Simulation summary

1. VMo7 (P4/mmm, no. 123), Cr(Mo) center (site 2 of 4), 1 of 28 replaced: PBEsol a-axis length 4.383 Å, c-axis lattice parameter 6.199 Å, average distance from the dopant site to its 8 nearest neighbors 2.647 Å, volumetric strain based on volume per atom -0.820 %
2. MgZrRh (0 0 1) surface (Pnma, no. 62), film 16.3 angstroms in thickness: LDA DOS within ~0.2 eV of EF 0.707 states/eV per atom
3. Al3GaGe2O10 (Pnn2, no. 34): OFR2 (remark: doubtful: it includes the strain energy of another functional's geometry) formation energy from the elements -2.4 eV/atom
4. TiNbAu (P4/nmm, no. 129), neutral Au(Nb) center, periodic cell with 24 atoms: WC DOS within ~0.4 eV of EF 0.813 states/eV per atom